{"formula": "O-MoH(C5H5)2*-modified a-HfO2 (6.7 OH per square nanometre), the chemisorbed product of O-H* + MoCp2H2 → O-MoH(C5H5)2* + H2", "case": "H2 adsorbed, 1.19 nm² cell", "xc": "transition-state theory on rev-vdW-DF2//r²SCAN+rVV10", "remark": "not checked against measurements; one patch of a glass that a learned potential made; the reference surface relaxed to a lower form", "log10 k_des (k_des in s⁻¹) for desorption of the intact molecule at 450 °C": 13.2}
{"formula": "clean TiN(100)", "case": "reaction MoCl5 → MoCl4* + Cl* at a full inhibitor layer of iodoethane (bound by EtI → C2H5* + I*; 1.7 per nm²), 1.78 nm² cell, gas at 10 Pa", "xc": "transition-state theory on rev-vdW-DF2//r²SCAN+rVV10", "remark": "not checked against measurements; its electronic state is in doubt; the inhibitors move aside, over an unknown barrier; the product can fall back, so it assumes a further step that takes 1 s; with estimated vibrations", "log10 of the net rate per site in s⁻¹ at 250 °C, ignoring competing reactions": -1.5, "log10 of the net rate per site in s⁻¹ at 400 °C, ignoring competing reactions": -1.0, "log10 of the net rate per site in s⁻¹ at 550 °C, ignoring competing reactions": -0.7}